According to ωB97X-D3(BJ), gaseous Co(CO)(NO)(py) (name: carbonyl(nitrosyl)(pyridine)cobalt) has a Co–C interatomic distance (central atom to ligand) of 1.792 angstrom, a shortest centre–ligand Co–N bond distance of 1.715 angstrom, a longest Co(center)–N(ligand) distance of 2.055 angstrom, a smallest carbon–cobalt–nitrogen angle of 112 °, a maximum C-Co-N angle of 121 ° and an angle subtended at Co by two N atoms of 127 °.